Calculated properties

Crystal	Space group	Case	Theory	Remark	Result
monoclinic HfO2	-	Lu–Cu defect pair (Lu_Hf–Cu_i), charge +1, spin 1/2, about C1 symmetry, nucleus: Lu with 7 O at 2.14 to 2.32 Å, part of the defect, 2.99 Å from the atom with the most spin	PBEsol on HSE06 geometries	the isotropic part lacks core polarization	A_iso(¹⁷⁵Lu) -9.31 MHz; anisotropic ¹⁷⁵Lu hyperfine constant b (A∥ = a + 2b) 0.51 MHz
(101) surface of α-cristobalite SiO2 with 4.9 Q³ silanols per nm²	-	reaction Y-O-H* + InMe3 → Y-O-InMe2* + CH4 (next cycle's ligand exchange; following O-H* + YCp3 → O-Y(C5H5)2* + CpH and then O-Y(C5H5)2* + H2O → O-Y(C5H5)(OH)* + CpH and then O-Y(C5H5)(OH)* + H2O → O-Y(OH)2* + CpH; the grafted Y is bonded to three O and one OH of the surface), 1.63 nm² cell	r2SCAN+rVV10	a surface group had already gained or lost an atom, unlike in the equation; the reference surface relaxed to a lower form; the starting fragment isn't quite the equation's	length of the newly formed In–O bond in the product 2.06 Å
the aqueous cleavage of the Si-H bond of SiH(GeH3)(OH)-H (a cluster model of SiGe) by HF	-	3 further explicit waters, etchant at 1 mol/L, associative path	LC-ωPBE-D3(BJ)/SMD//B3LYP-D4	this method missed its lab check	Δ‡G at 25 °C (greatest increase from the reactants or any preceding local minimum) 70.3 kJ/mol; log10 of the reaction rate per bond in 1/s from the Eyring equation at 25 °C with 1 M etchant 0.5
polar orthorhombic (Pca21) HfO2 with Sc on 6.25% of the cation sites and V on 6.25% of the cation sites	-	stress-free, one quasi-random Hf28Sc2V2O64 cell, uniform polarization reversal through the tetragonal structure	LDA	the same calculation in r2SCAN+rVV10 missed its lab check; the tetragonal structure is distorted; real films switch at far lower fields	ideal coercive field from the steepest point of the switching energy profile, forward 11.8 MV/cm; E_c (intrinsic, max. path slope, backward) 13.8 MV/cm
clean GaP(110) surface	-	etch step CH2F2(g) → CH2F (on 1 P) + F (on 1 Ga) (CH2F2 breaking its C-F bond), 1.25 nm² cell	r2SCAN+rVV10	-	r(F-C) at the TS, bond broken 1.85 Å; lower bound on the magnitude of the transition-state imaginary frequency 446 cm^-1
gaseous AlBr3(CO)	-	name: tribromo(carbonyl)aluminium	binary-encounter-Bethe (BEB) theory on G0W0 levels//ωB97X-D3(BJ)	not checked against measurements	total ionization cross section at an incident electron energy of 12 eV 0.733 Å²; total ionization cross section at an incident electron energy of 15 eV 3.69 Å²; total ionization cross section at an incident electron energy of 20 eV 8.10 Å²; total ionization cross section at an incident electron energy of 30 eV 13.7 Å²; total ionization cross section at an incident electron energy of 50 eV 17.6 Å²; total ionization cross section at an incident electron energy of 70 eV 17.9 Å²
BCl3 on H-covered Co(0001) (θ_H = 1 ML, fcc hollows)	-	coverage 1.19 per nm², intact	r2SCAN+rVV10	-	surface deformation energy 0.00 eV; distortion energy of the adsorbate, E_dist,ads 0.00 eV; interaction term of the adsorption energy, with adsorbate and surface in their deformed geometries -0.40 eV; nonlocal vdW term of the adsorption energy -0.30 eV; ΔZPE of adsorption 0.01 eV; highest harmonic wavenumber of the adsorbate 942 cm^-1
MgO	Fm-3m	Tc on Mg's site, charge -1, atom: Mg with 6 O at 1.98 to 2.11 Å, 4.2 Å from the defect	PBEsol ΔSCF on r2SCAN geometries	such values missed their lab check, which had only other elements; the frozen core may make Mg's shifts 10 to 20% too large	Mg 2p binding energy shift with respect to the pristine bulk -0.49 eV
tetragonal HfSiO4	I41/amd, no. 141	B–La defect pair (BSi–LaHf), in its lowest form at each charge	r2SCAN	the supercell may bias an open shell's anisotropy; not checked against measurements	lowest principal elastic dipole moment at charge -1 and E_F = E_v (positive sign: defect expands the lattice) 14.7 eV; middle eigenvalue of the elastic dipole tensor, charge state -1, E_F at the valence band maximum (positive for lattice expansion) 16.0 eV; largest eigenvalue of the defect force-dipole tensor at charge -1, with the Fermi level at the valence band edge (positive when the defect expands the lattice) 17.9 eV
Si–H bond cleavage in SiH3-H by NH2O⁻ in aqueous solution	-	3 further explicit waters, etchant at 1 mol/L, associative path	r2SCAN-D4/SMD//B3LYP-D4	this method missed its lab check; the change with temperature is unreliable	log10 of the reaction rate per bond in 1/s from the Eyring equation at 80 °C with 1 M etchant 3.2
2H-WSe2	P63/mmc	Nb on W's site next to O on Se's site, 2H polytype, at the measured lattice, charge -1, atom: W with 1 O at 2.06 Å and 5 Se at 2.52 to 2.54 Å, 2.1 Å from the defect	HSE06 ΔSCF on r2SCAN geometries	such values missed their lab check, which had only other elements	W 4f binding energy shift with respect to the pristine bulk -0.16 eV
HNMe2 adsorbed on fluorinated α-Al2O3(1-102), with 8.2 terminal F and 8.2 bridging F per nm²	-	coverage 0.82 per nm², intact	HSE06-D3//r2SCAN+rVV10	not checked against measurements; the surface is metastable, as it has a lower form; a bond of the surface opens	adsorption energy E_ads (negative = exothermic) -2.21 eV